Computed values

| Compound | System | Functional | Remark | Initial-state part of the N 1s shift (relative to N bonded to 2 C and Ti in gaseous TiCp(NMe2)3, after adding the adsorbate-free surface's work function) [eV] |
|---|---|---|---|---|
| bare, unpassivated (001) surface of the C54 polymorph of TiSi2 | N atom (in C6H18N3Ti; bonded to 2 C and Ti) of reacted TiCp(NMe2)3 (split into C6H18N3Ti (on Si and Ti) and C5H5 (on Ti)), areal coverage of 0.64 per square nanometer | r²SCAN ΔSCF on r²SCAN+rVV10 geometries | not checked against measurements; the thin slab distorts; the surface is metastable, as it has a lower form; other products may be lower | 0.66 |